1. amorphous InGaZnO$_{4}$ (a-InGaZnO$_{4}$), O atom (bonded to 2 In and 2 Ga; 3.60 Å from the defect) at interstitial H (charge -1; as H on metal; nearest metals Zn at 1.7 Å, In at 2.1 Å, Zn at 2.9 Å, Ga at 3.0 Å and In at 3.2 Å): HSE06 on r2SCAN geometries (remark: such values missed their lab check; a learned potential made the glass; usually not the lowest form at this charge; includes a lasting rearrangement of the glass) ¹⁷O C_Q -2.73 MHz